Relaxed structures from a DFT study of Ca on Hf's site next to interstitial Li in HfO2 (P21/c)

They can include metastable forms, forms that only their symmetry keeps from distorting, and reference structures, such as a clean host or a free molecule. Many lattices were held, and may come from another functional. Learned potentials proposed many of the starting structures, and made any amorphous part.

A supercell with the defect (1 Ca, 47 Hf, 1 Li and 96 O atoms, net moment 1 μB), relaxed in HSE06:
145
Lattice="-4.2489 10.3633 -5.2169 4.2489 10.3633 5.2169 11.0918 -5.1816 -5.2374" pbc="T T T"
Ca 7.543 5.382 -8.759
O 6.018 6.655 -7.789
O 6.655 9.101 -7.731
O 6.502 3.744 -7.646
O 8.48 0.878 -7.058
O 8.486 11.269 -7.061
O 3.314 6.01 -7.007
Hf 5.055 10.173 -6.764
Hf 5.048 4.968 -6.72
O 8.486 6.096 -6.715
Hf 7.29 2.358 -6.323
Hf 2.199 7.543 -6.307
Hf 7.188 7.654 -6.294
O 9.024 3.457 -6.056
O 8.991 -1.685 -6.03
O 3.88 3.452 -6.009
O 3.921 8.63 -6.03
O -1.212 8.708 -5.993
O 8.981 8.696 -6.017
O 10.757 -3.85 -5.402
O 5.733 1.249 -5.355
O 10.895 6.438 -5.36
O 0.631 11.602 -5.351
O 10.858 11.604 -5.358
O 10.853 1.261 -5.348
O 0.629 6.433 -5.338
O 5.721 6.437 -5.258
O 5.734 11.619 -5.342
Li -1.967 10.242 -5.209
O 6.196 3.915 -5.091
O 1.125 9.102 -5.138
O 6.203 9.105 -5.096
O 8.126 6.784 -4.562
O -2.147 12.076 -4.46
O 8.048 1.72 -4.436
O 2.917 6.91 -4.405
O 2.937 12.087 -4.431
O 8.052 12.07 -4.434
Hf 9.761 2.812 -4.163
Hf 9.811 8 -4.182
Hf -0.495 13.16 -4.154
Hf 9.765 13.176 -4.154
Hf 9.759 -2.382 -4.149
Hf 4.632 2.801 -4.145
Hf -0.443 7.989 -4.118
Hf 4.624 7.982 -4.116
Hf 4.652 13.177 -4.143
Hf 6.887 0.215 -3.737
Hf 11.976 0.232 -3.712
Hf 1.752 5.386 -3.694
Hf 6.836 5.356 -3.695
Hf 12.003 5.404 -3.713
Hf 1.76 10.584 -3.704
Hf 6.874 10.585 -3.694
Hf 11.999 10.584 -3.722
Hf 6.87 15.759 -3.71
O 8.592 -0.85 -3.43
O 3.483 4.32 -3.422
O 8.568 4.286 -3.422
O 8.548 9.412 -3.412
O -1.523 9.535 -3.406
O 3.479 9.509 -3.422
O 3.467 14.662 -3.41
O 8.589 14.705 -3.431
O 10.419 6.517 -2.762
O 10.415 11.644 -2.766
O 5.309 1.327 -2.746
O 10.405 1.358 -2.737
O 0.195 6.516 -2.717
O 5.299 6.513 -2.702
O 0.201 11.699 -2.724
O 5.309 11.695 -2.731
O 5.296 16.877 -2.742
O 5.83 -1.356 -2.539
O 5.783 3.848 -2.499
O 0.667 3.853 -2.496
O 10.894 3.859 -2.524
O 0.745 9.015 -2.491
O 5.774 9.025 -2.499
O 10.9 9.018 -2.537
O 0.666 14.218 -2.493
O 5.78 14.199 -2.509
O 7.645 6.106 -1.89
O 7.594 0.875 -1.824
O 2.502 6.044 -1.81
O 12.72 6.058 -1.832
O 2.512 11.243 -1.822
O 7.621 11.233 -1.826
O 2.517 16.432 -1.821
O 2.497 0.794 -1.735
Hf 4.329 -0.227 -1.599
Hf 9.337 4.972 -1.561
Hf 9.335 10.131 -1.556
Hf -0.9 4.966 -1.523
Hf 4.214 4.966 -1.521
Hf -0.834 10.113 -1.524
Hf 4.219 10.15 -1.53
Hf -0.91 15.329 -1.537
Hf 4.222 15.332 -1.536
Hf 1.302 2.379 -1.055
Hf 6.441 2.391 -1.081
Hf 11.55 2.385 -1.101
Hf 1.346 7.544 -1.081
Hf 6.434 7.556 -1.089
Hf 11.559 7.559 -1.109
Hf 1.343 12.744 -1.098
Hf 6.428 12.729 -1.087
Hf 1.306 17.915 -1.087
O 3.044 3.463 -0.829
O 8.145 3.488 -0.809
O 13.234 3.491 -0.803
O 3.061 8.641 -0.806
O 8.145 8.649 -0.807
O 3.053 13.833 -0.8
O 4.874 6.435 -0.107
O 9.984 6.438 -0.147
O 4.875 11.611 -0.118
O 0.23 19.426 0.039
O 0.238 3.936 0.114
O 5.351 3.921 0.104
O 10.457 3.927 0.096
O 0.245 9.107 0.101
O 5.365 9.105 0.111
O 10.461 9.11 0.074
O 0.242 14.28 0.105
O 5.36 14.281 0.109
O 2.076 6.909 0.798
O 7.196 6.872 0.767
O 12.267 6.924 0.797
O 2.088 12.084 0.797
O 7.175 12.068 0.816
O 2.081 17.274 0.794
Hf 8.907 7.968 1.045
Hf 3.792 7.993 1.085
Hf 3.797 13.167 1.086
Hf 6.002 5.39 1.526
Hf 6.011 10.556 1.535
O 2.603 4.317 1.799
O 2.619 9.494 1.813
O 7.747 9.475 1.801
O 2.616 14.669 1.808
O 4.444 6.521 2.495
O 4.476 11.694 2.49
O 4.933 9.026 2.703
Hf 3.359 10.157 3.713
